* Ru(CH3NC(CH3)NCH2)(Me-amd)(CO)2 adsorbed on Ru/Si-terminated CsCl-type RuSi(110), Me-amd: N,N'-dimethylacetamidinate: rev-vdW-DF2 (remark: some starts fell apart, so it may be short-lived) net Bader charge on the adsorbate -1.70 e, work function change on adsorption (one adsorbate per 1.7 nm²) -1.14 eV, highest harmonic wavenumber of the adsorbate 3068 cm-1
* otherwise H-saturated Si(110) surface, band of the symmetric Si-H stretch of SiH3 bonded to Si (one mode per cell) at the reacting site after the step SiH3Cl(g) → SiH3* + Cl* (at two bonded surface atoms (bare Si and bare Si)), 1.3 nm² cell: r2SCAN+rVV10 (remark: the product may have lower forms) harmonic wavenumber 2200 cm-1, anharmonic wavenumber (Morse estimate) 2122 cm-1, harmonic wavenumber with D in place of H 1568 cm-1